1. Al6P3Sb2As (C2), (100) surface plane, 12.3 Å thick: PBEsol theoretical direct band gap 0.849 eV